Calculations on cubic platinum (space group Fm3̄m, No. 225) with DFT-PBE (remark: doubtful) yield a density of states within about 0.4 eV of the Fermi level of 1.563 states/eV per atom. Calculations on rhombohedral RuCoNi₂Al₄ (space group R3̄m, No. 166) (+1.6% biaxial strain in the (0001) plane) with DFT-PBE yield a magnetic moment of 0.16 μB/atom. Calculations on Cr2MnFe (space group P4/mmm) with PET-OMat-S (machine-learned potential) yield a volume of 11.3 Å³/atom. With DFT-PBEsol, we obtain for orthorhombic Ga₃AlN₂As₂ (space group Cmm2, No. 35) (+1% biaxial strain in the (001) plane) a longest distance from N to its first shell of neighbours of 2.078 Å and a strain normal to the (001) plane of -1.221 %. Calculations on hexagonal Ta₅P₆ (space group P6₃/mcm, No. 193) (+3% uniaxial strain along [11-20], other dimensions held) with DFT-PBE yield a mean distance to the nearest neighbour of 2.524 Å, a shortest distance from Ta to its first shell of neighbours of 2.520 Å and a longest distance from Ta to its first shell of neighbours of 2.610 Å. Calculations on 4H-silicon carbide (space group P6₃mc, No. 186) (-0.5% uniaxial strain along [0001]) with DFT-PBEsol yield a lowest optical phonon at the zone centre (negative if imaginary) of 188.6 cm⁻¹ and a mean electronic relative permittivity of 7.168. In experiments on unstrained SiC (4H, P63mc), the electronic permittivity is 6.78 (along c). With WC, we obtain for orthorhombic CoNiAl₂ (space group Cmmm, No. 65) a density of states within about 0.2 eV of the Fermi level of 0.629 states/eV per atom. With DFT-r2SCAN, we obtain for orthorhombic IrMoO₅ (space group Amm2, No. 38) (+1.2% biaxial strain in the (001) plane) a volume of 13.3 Å³/atom.